Computed values

| compound | system | theory | O–Nb NN distance [Å] |
|---|---|---|---|
| interstitial oxygen just below the silicon-terminated (10-12) surface of NbSi2 | 1.0 O/nm², most stable site at depth ≤ 2.15 Å | rev-vdW-DF2 | 2.26 |